Computed values

Task: estimate the PET-MAD-S 1.6 (machine-learned potential) result for the (110) surface of HfZrN2 in P4/mmm (4.6 Å film).
Answer: surface energy 1.56 J/m2

Q: What does PBEsol give for the cubic aluminum arsenide (110) surface (16.2 Å thick film) (remark: doubtful: it includes the strain energy of another functional's geometry)?
A: The surface energy is 0.81 J/m2.

Q: What does optB88-vdW give for the (001) surface of WTiO4 in P21/c (7.5 Å film) (remark: doubtful: it includes the strain energy of another functional's geometry)?
A: The surface energy is 1.51 J/m2.

Q: What does MEAM (force field) give for the Fe3Pd (110) surface in Fm-3m (6.2 Å thick film)?
A: The surface energy is 1.78 J/m2.

Q: What does revPBE+D3(BJ) give for the copper dialuminide (010) surface in Cmmm (5.8 Å thick film) (remark: doubtful: it includes the strain energy of another functional's geometry)?
A: The surface energy is 1.95 J/m2.

Task: estimate the r2SCAN+rVV10 result for the InAl3AsBi3 (010) surface in Cm (4.4 Å thick film) (remark: doubtful: it includes the strain energy of another functional's geometry).
Answer: surface energy 0.45 J/m2

Q: What does PET-OMAD-S (machine-learned potential) give for the calcium chloride (111) surface in Fm-3m (15.3 Å thick film)?
A: The surface energy is 0.18 J/m2.

Q: What does PBE give for the PdNi3 (100) surface in Pmmn (6.3 Å thick film)?
A: The surface energy is 1.62 J/m2.

Q: What does r2SCAN+rVV10 give for the C40 niobium disilicide (0001) surface in P6_222 (10.9 Å thick film) (remark: doubtful: it includes the strain energy of another functional's geometry)?
A: The surface energy is 2.66 J/m2.

Task: estimate the SCAN result for the (11-20) surface of CsNaCl2 in R-3m (11.1 Å film) (remark: doubtful: it includes the strain energy of another functional's geometry).
Answer: surface energy 0.21 J/m2

Task: estimate the LDA result for the ordered Ta0.5Nb0.5W (001) surface in C2/c (6.9 Å thick film) (remark: doubtful: it includes the strain energy of another functional's geometry).
Answer: surface energy 3.43 J/m2

Q: What does PBEsol give for the ordered W0.25Mo0.75C (100) surface in Imm2 (4.3 Å thick film)?
A: The surface energy is 3.89 J/m2.

Task: estimate the r2SCAN result for the silver aluminate (010) surface in Pna2_1 (3.4 Å thick film).
Answer: surface energy 1.47 J/m2

Q: What does PBE give for the FeMg2SrH8 (10-10) surface in P-3m1 (7.8 Å thick film) (remark: doubtful)?
A: The surface energy is 0.48 J/m2.

Q: What does WC give for the (001) surface of Cu4TiS4 in I-42m (5.2 Å film) (remark: doubtful: it includes the strain energy of another functional's geometry)?
A: The surface energy is 0.49 J/m2.

Q: What does SCAN give for the (100) surface of Al5P2As3 in I-4m2 (7.9 Å film) (remark: doubtful: it includes the strain energy of another functional's geometry)?
A: The surface energy is 0.93 J/m2.

Q: What does PBEsol give for the europium sulfide (001) surface in Fm-3m (5.7 Å thick film)?
A: The surface energy is 0.59 J/m2.

Q: What does PBEsol give for the hexagonal yttrium oxide (0001) surface in P-3m1 (5.8 Å thick film)?
A: The surface energy is 0.87 J/m2.
In the lab, Y2O3 (cubic, Ia-3) shows a mean surface energy of 1.66 J/m² (surface enthalpy).

Task: estimate the EAM (force field) result for the (010) surface of WMo in Cmmm (8.9 Å film).
Answer: surface energy 2.38 J/m2

Task: estimate the MACE-MPA-0+D3(BJ) (machine-learned potential) result for the Al2GaP3 (010) surface in Imm2 (11.6 Å thick film).
Answer: surface energy 1.11 J/m2

Q: What does MACE-MPA-0 (machine-learned potential) give for the wurtzite magnesium telluride (10-10) surface (4.0 Å thick film)?
A: The surface energy is 0.26 J/m2.

Q: What does PET-MAD-S 1.6 (machine-learned potential) give for the germanium diselenide (110) surface in I-42d (8.5 Å thick film)?
A: The surface energy is 0.49 J/m2.

Q: What does PBE give for the (001) surface of C2/c clinoferrosilite (ferrous metasilicate) (5.0 Å thick film)?
A: The surface energy is 0.84 J/m2.

Q: What does PBE give for the ordered RuP0.5Sb0.5 (100) surface in Pmn2_1 (7.9 Å thick film)?
A: The surface energy is 1.16 J/m2.

Task: estimate the LDA result for the MnP-type palladium monosilicide (010) surface (5.2 Å thick film).
Answer: surface energy 1.77 J/m2

Task: estimate the PET-OMAD-S (machine-learned potential) result for the (100) surface of MoAs2 in C2/m (7.9 Å film).
Answer: surface energy 1.32 J/m2

Q: What does PBEsol give for the BiPbRh (010) surface in Ima2 (10.1 Å thick film)?
A: The surface energy is 0.57 J/m2.

Q: What does PBEsol give for the CuAu-type BiNa (110) surface (4.8 Å thick film) (remark: doubtful)?
A: The surface energy is 0.30 J/m2.

Q: What does SevenNet-l3i5+D3(BJ) (machine-learned potential) give for the (100) surface of stishovite (SiO2) in P42/mnm (8.4 Å film)?
A: The surface energy is 1.53 J/m2.
Experimentally, SiO2 (amorphous) has a mean surface energy of 0.26 J/m² (296 K, total surface energy, anhydrous, heat of solution).

Q: What does vdW-DF give for the ilmenite-type zinc metagermanate (11-20) surface (10.0 Å thick film) (remark: doubtful: it includes the strain energy of another functional's geometry)?
A: The surface energy is 1.26 J/m2.

Task: estimate the PBEsol result for the VRuO4 (010) surface in P2_1/c (7.2 Å thick film).
Answer: surface energy 1.25 J/m2

Task: estimate the r2SCAN result for the ordered Ga0.75Al0.25As0.5P0.5 (010) surface in Cm (3.9 Å thick film).
Answer: surface energy 0.66 J/m2